When a full-Heusler Rh2NiSn(110) slab is calculated with DFT (r2SCAN), the oxygen adsorption energy calculated with the r²SCAN functional is 0.63 eV, the carbon adsorption energy calculated with the r²SCAN functional is 1.90 eV and the difference in adsorption energies (C minus O) at the r²SCAN level is 1.27 eV.
We ran DFT (r2SCAN) on Dy4NiRh3 (Pmmm) and found that its atomic volume is 19.4 Å^3/atom.
We ran DFT (r2SCAN) on the (11-20) surface of Zr6FeAl2 (P-62m) and found that its surface energy σ is 1.70 J/m2.
When a post-perovskite CaIrO3(130) slab is calculated with DFT (r2SCAN) (remark: on (130), with the saddle 0.40 eV below the gas), the r2SCAN H2(g) dissociative chemisorption barrier is 0 eV.
When β-CoSn3 is calculated with DFT (r2SCAN), the density ρ is 8.19 g/cm^3, the ΔE vs. competing phases is 91 meV atom⁻¹, the cohesion energy is 3.54 eV/atom and the electronic DOS g(EF) is 0.31 per eV per atom.
We ran DFT (r2SCAN) on Ta2RhAl3 (P63/mmc) and found that its bulk elastic modulus is 191 GPa.
When Ga4SnO7 (Pmn21) is calculated with DFT (r2SCAN), the calculated band gap is 3.13 eV.
We ran r²SCAN+U+rVV10 on Cr2Ta2O11 (R-3m) and found that its modulus of rigidity (G) is 39 GPa and its Young's modulus E is 92 GPa.